Calculated properties

amorphous HfO₂ surface at a coverage of 6.7 F atoms per nm², F atom (bonded to Hf of the surface) of reacted HF (split into F (on Hf) and H (on O)), surface concentration Γ = 0.84 nm⁻²
functional: HSE06 ΔSCF on r2SCAN+rVV10 geometries
remark: not checked against measurements; one small patch, and a learned potential made the glass; the surface is metastable, as it has a lower form; other products may be lower
core-level F 1s binding-energy shift (relative to F bonded to H in gaseous HF): -4.97 eV